{"compound": "Na12Zn2SeS7", "space_group": "P3m1, no. 156", "method": "DFT (LDA)", "remark": "doubtful: it includes the strain energy of another functional's geometry", "enthalpy of mixing ΔH_mix from the P63mc end members Na6ZnSe4 and Na6ZnS4 [meV atom⁻¹]": 1.810}